## tetragonal Cu4As (110) surface (I4/m), 12.3 Å thick film
PET-OMat-S (machine-learned potential) results
E_surf: 1.4 J/m²

## tetragonal Zr2AuAl2 (100) surface (P4/mbm), 13.1 Å thick film
PET-OMat-S (machine-learned potential) results
E_surf: 1.7 J/m²

## tetragonal Y2CoNiB2N2 (P-4m2), neutral vacancy on the yttrium sublattice (V_Y), 32 atoms per supercell, pure elements as reference
DFT-LDA results
remark: doubtful: it includes the strain energy of another functional's geometry
ΔE_f: 5.6 eV

## TlCrOsO6 (P312), (11-20) surface, 5.1 Å film
HISS results
VBM depth below vacuum: 7.9 eV